When a free-standing (-111) film of 5 cation layers cut from monoclinic (P21/c) Hf0.5Zr0.5O2 (Hf and Zr in alternate planes, 2×1 cell, bare) is calculated with r2SCAN+rVV10 (remark: not checked against measurements), the eff. coordination no., cation layer 1 from the surface, avg. of both faces is 5.8, the eff. coordination no., cation layer 2 from the surface, avg. of both faces is 6.8 and the eff. coordination no., cation layer 3 from the surface, avg. of both faces is 6.7. We ran PBEsol ΔSCF on r2SCAN+rVV10 geometries on a surface N atom (bonded to 2 H and Si, and to Hf of the adsorbate; donating an H bond to N; 0.1 Å above the adsorbate-free surface's top heavy atom; one of 2 alike) beside the adsorbed product of the step N-H* + N-Hf(NH2)3* → (N)2Hf(NH2)2* + NH3 (earlier: HfCl4 binds at N-H and loses Cl as HCl, then NH3 replaces the grafted group's Cl with NH2, releasing HCl (three times)) on NH2- and NH-covered beta-phase Si3N4(0001) (6.0 and 6.0 per nm², respectively) (coverage = 0.67/nm2) (remark: its lab check passed, but had no case like this; the product may have lower forms) and found that its N 1s BE (vs. E_vac of the adsorbate-free surface, one-point calibration to experiment) is 402.57 eV and its N 1s core-level shift with respect to the substrate line is 2.02 eV. We ran RPBE on scandium trialuminide (Al3Sc) (Pm-3m) (L12-ordered, fully relaxed [100] tensile test) (remark: not checked against measurements; in r2SCAN an instability sets in before the peak) and found that its nominal tensile strain at the stress maximum is 30 %. We ran ωB97M-V//ωB97X-D3(BJ) on gaseous MoCl(PMe3)⁺ (cation of: chloro(trimethylphosphine)molybdenum) and found that its ground-state spin multiplicity (2S + 1) is 5.